With DD-r2SCANH, we obtain for Ba₂ZnO₃ (barium zinc oxide) in P3̄m1 a theoretical smallest direct gap of 4.297 eV.